Computed values

4H-SiC [P63mc], C on Si's site next to Cl on C's site, on the hexagonal site of C and the quasi-cubic site of Si, net spin 0 μB at charge +1 and 1 μB at charge 0
functional: r2SCAN + one-dimensional multiphonon theory with HSE06 coupling
remark: depends on the cell's size; from an extrapolated curve; near or past the s-wave limit, so it only shows fast capture; such values missed their lab check badly, and real capture can be far faster
direct multiphonon capture cross-section at 300 K (electron capture at charge +1): 3.7e-13 cm²

amorphous In-Ga-Zn oxide (In:Ga:Zn = 2:3:1), In atom (bonded to 6 O; 3.69 Å from the defect) at interstitial H (charge -1; as a hydroxyl; nearest metals In at 2.6 Å, Ga at 2.8 Å, In at 2.9 Å, Ga at 3.0 Å and In at 3.1 Å)
functional: LAK on r2SCAN geometries
remark: such values missed their lab check, which had only other elements; a learned potential made the glass; metals trap two of the electrons, and in HSE06 such forms are almost never as stable as charge +1; includes a lasting rearrangement of the glass
quadrupole coupling C_Q of ¹¹⁵In: -103 MHz

C on O's site with added H near the interface of amorphous SiO2 on amorphous InGaZnO4, 1.2 Å into the amorphous SiO2 from interface 1
functional: hybrid DFT (HSE06)
remark: one site in one model; its depth differs with its charge; not checked against measurements
binding energy (positive if bound) relative to a free H atom (charge +1 before and after): 4.44 eV

α-quartz SiO$_{2}$, Al$_{Si}$-S$_{O}$ associate, minimum-energy configuration at every charge state
functional: DD-r2SCAN
remark: not checked against measurements
transition level above valence band (+1/0): 3.28 eV
pressure coefficient of the transition level's height above the valence band (+1/0): 144 meV/GPa
pressure coefficient of the transition level's depth below the conduction band (+1/0): -15 meV/GPa

wurtzite Al$_{0.67}$Sc$_{0.33}$N in which Si replaces 4.17% of the cations and C replaces 4.17% of the anions, no applied stress, one quasirandom Al$_{30}$Sc$_{16}$Si$_{2}$C$_{2}$N$_{46}$ supercell, lowest-energy route found for polarity inversion of 48 f.u., path unconstrained
functional: r2SCAN+rVV10
volume per cation site (at the transition state): 23.21 Å³
c/a ratio (at the transition state): 1.512
calculated band gap (at the transition state): 2.51 eV

single W adatom on the Cu(100) surface alloy with 25 at.% Ga in the outermost layer
functional: r2SCAN+rVV10
remark: the adatom is metastable, as it's lower once it enters or rearranges the surface; functionals disagree on its spin; the added element's arrangement is assumed
energy change on exchange with a surface atom: -1.578 eV

Ti2AlN [P63/mmc], Na migration by the vacancy mechanism, on Al's site, paired with a vacancy of Al
functional: optB86b-vdW on r2SCAN geometries
remark: the same calculation in r2SCAN missed its lab check; diffusion in real samples may be far faster
activation energy of diffusion with equilibrium vacancies (against bulk Al): 3.88 eV

amorphous In-Ga-Zn-O (In:Ga:Zn = 5:1:3), O atom (bonded to 2 In and 2 Zn at 1.91 to 2.23 Å) (the higher in coupling of 2 such), defect-free, melt-quenched sample 5
functional: DFT (r2SCAN)
remark: such values missed their lab check; a learned potential made the glass
quadrupole coupling C_Q of ¹⁷O: 1.02 MHz
field-gradient asymmetry η: 0.87

otherwise hydrogen-covered, 2×1-reconstructed (001) surface of silicon, reaction GeCl3* + H* → GeCl2* + HCl(g) (elimination from an adsorbed fragment; the group's Cl leaves with the other site's H) at the two atoms of one dimer (Si-GeCl3 and Si-H), periodic cell with a 2.36 nm² cross section
functional: RPBE//r2SCAN+rVV10
remark: not checked against measurements; the saddle may be that of another motion
activation barrier: 2.34 eV

amorphous Ga-Zn mixed oxide with a molar Ga-to-Zn ratio of 5:1, O atom (bonded to 2 Ga and 1 Zn; 3.69 Å from the defect) at interstitial H (charge -1; as a hydroxyl; nearest metals Ga at 2.3 Å, Ga at 2.5 Å, Ga at 2.6 Å, Zn at 2.7 Å and Ga at 2.9 Å)
functional: DFT (r2SCAN)
remark: such values missed their lab check; a learned potential made the glass; metals trap two of the electrons
quadrupole coupling C_Q of ¹⁷O: 5.66 MHz
field-gradient asymmetry η: 0.30

wurtzite ZnO [P63mc], Tc on Zn's site, charge +2, spin 1/2, about Cs symmetry, nucleus: Tc with 5 O at 1.84 to 2.15 Å, part of the defect and with the most spin
functional: PBEsol on HSE06 geometries
remark: transition-metal guests' couplings missed their lab check; the ground state is unsure; the orbital term is left out, and may be large
isotropic ⁹⁹Tc hyperfine coupling a: -243 MHz
axial ⁹⁹Tc hyperfine coupling b (A∥ = a + 2b): -119 MHz

dimerized Ge(100)-(2×1) with one SH at the same end of every dimer in the row and one H at the opposite end, etch step (*Ge)2(*GeH)Ge(SH) + HCl(g) → (*Ge)2(*GeH)GeCl + H2S(g) (HCl replacing SH), Ge site (starting bonds S 2.27, Ge 2.45, Ge 2.46, Ge 2.51 Å) whose 2.27 Å bond is broken, cell area 1.28 nm²
functional: transition-state theory on HSE06-D3(BJ)//r2SCAN+rVV10
remark: r2SCAN+rVV10 missed its lab check on barriers
log10 of the rate of crossing the barrier in s⁻¹ (from the gas at 1 Torr, per free site, 25 °C): -6.4
log10 of the rate of crossing the barrier in s⁻¹ (from the gas at 1 Torr, per free site, 250 °C): -2.7
log10 of the rate of crossing the barrier in s⁻¹ (from the gas at 1 Torr, per free site, 600 °C): -0.6
log10 of the rate constant of crossing the barrier in s⁻¹ (from the adsorbed state, 25 °C): -2.9
log10 of the rate constant of crossing the barrier in s⁻¹ (from the adsorbed state, 250 °C): 3.5
log10 of the rate constant of crossing the barrier in s⁻¹ (from the adsorbed state, 600 °C): 7.0

GaAs(110), with one OH on each top Ga and one H on each top As, band of the bend of OH bonded to Ga (4 modes per cell) at the reacting site before the step O-H* + SiMe3(NMe2) → O-SiMe3* + HNMe2, 1.4 nm² cell
functional: r2SCAN+rVV10
harmonic wavenumber (intensity-weighted mean): 852 cm-1
harmonic wavenumber with D in place of H: 613 cm-1

α-Al$_{2}$O$_{3}$ [R$\bar{3}$c, No. 167], N$_{O}$-Zr$_{Al}$ associate, charge -1, spin 1/2, about C1 symmetry, nucleus: Al with 6 O at 1.84 to 2.00 Å, 3.47 Å from the atom with the most spin
functional: r2SCAN on HSE06 geometries
quadrupole coupling eQVzz/h of ²⁷Al: -6.60 MHz
net spin on the atom (in its Voronoi cell): 0.005 electrons

AlAs, Ge$_{As}$, q = +1, S = 2/2, without phonon–carrier scattering, n$_{def}$ = 1×10²⁰ cm⁻³
functional: PBEsol (partly with r2SCAN force constants) + T-matrix and Boltzmann transport
remark: the same calculation in r2SCAN missed its lab check on dopants that give free carriers; the defect's scattering is probably a little low; leaves out scattering by the defect's spin or reorientation; rough, as its electronic state depends on the k-points; sensitive to a small gap between the defect's levels
mean phonon-defect scattering rate from the force-constant change alone (0.5 THz): 0.074 ns⁻¹
mean phonon-defect scattering rate from the force-constant change alone (1 THz): 1.5 ns⁻¹
mean phonon-defect scattering rate from the force-constant change alone (1.5 THz): 11 ns⁻¹
mean phonon-defect scattering rate from the force-constant change alone (2 THz): 67 ns⁻¹
mean phonon-defect scattering rate from the force-constant change alone (3 THz): 74 ns⁻¹
mean phonon-defect scattering rate from the force-constant change alone (4 THz): 71 ns⁻¹

amorphous SiO$_{2}$/monolayer MoS$_{2}$ stack, S atom (bonded to 3 Mo at 2.35 to 2.36 Å; 1.0 Å from the defect's centre; 1.8 Å into the monolayer MoS2 from the interface) at an S vacancy (charge +1; spin moment 1 μB; 1.5 Å into the monolayer MoS2 from the interface) in a stack
functional: PBEsol ΔSCF on HSE06+D3(BJ) geometries
remark: atoms' shifts narrowly missed their lab check; one small model of the interface; the mean of any spin-split line; includes a wider rearrangement of the stack; atoms move off their sites
core-level S 2p binding-energy shift (relative to the same atom without the defect): 0.14 eV